DFT results

Within DFT-PBEsol, lead manganese tungstate (Pb2MnWO6) (space group P21/c) (remark: not the ground state) is found to have a mean bond length between the Pb site and its 8 nearest neighbours of 2.679 Å.